Calculated properties

HSE03 run on (110)-oriented tetragonal MgMo4Ir5 surface [#123], thickness t = 5.9 Å (remark: doubtful: it includes the strain energy of another functional's geometry) finished: E_surf = 3.2 J/m^2
PET-OMAD-S (machine-learned potential) run on Sc4Zn3Al [R-3m], (11-20) surface, 11.7 Å film finished: E_surf = 1.4 J/m^2